{"formula": "Fe12P5", "sg": "R32", "xc": "DFT-r2SCAN", "saturation magnetic polarisation Js [T]": 1.49, "DOS spin polarization at EF [%]": -28}
{"formula": "Rb3Cu2PdCl9", "sg": "P-3m1, trigonal", "xc": "r²SCAN+U", "saturation magnetic polarisation Js [T]": 0.001, "DOS spin polarization at EF [%]": -81}
{"formula": "FeRhPt2", "sg": "Cmmm, orthorhombic", "xc": "DFT-r2SCAN", "saturation magnetic polarisation Js [T]": 0.95, "DOS spin polarization at EF [%]": -8}
{"formula": "La2MnRh4Sb3", "sg": "P-4m2, tetragonal", "xc": "DFT-r2SCAN", "saturation magnetic polarisation Js [T]": 0.017, "DOS spin polarization at EF [%]": 13}